DFT results

Compound; Space group; Theory; Remark; CaHfGeO5–CaZrGeO5 mixing energy (C2/c endmembers as reference) [meV/atom]
Ca2HfZrGe2O10; P-1; DFT-HSE06; doubtful: the cell and its end members may not have kept one structure; -0.937